DFT results

With HSE, we obtain for a Ge atom (bonded to 3 Si at 2.41 to 2.53 Å and 1 Ge at 2.43 Å; 3.6 Å from the defect's centre; 6.5 Å into the Si0.75Ge0.25 from the other interface) at a Si vacancy (charge 0; 8.9 Å into the Si0.75Ge0.25 from the interface) in a stack of SiO₂/Si₀.₇₅Ge₀.₂₅(001) strained to Si (remark: one small model of the interface; the alloy is an ordered stand-in) a ground-state IAO charge of Ge of -0.06 e.
With HSE, we obtain for a Ge atom (bonded to 3 Ge at 2.55 to 2.64 Å; 0.0 Å from the defect's centre; 0.3 Å into the amorphous GeO2 from the interface) at a Ge dangling bond (backed by three Ge) (charge -1; 0.3 Å into the amorphous GeO2 from the interface) in a stack of GeO₂/Ge(001) (model 2) (remark: one small model of the interface) a ground-state IAO charge of Ge of -0.08 e.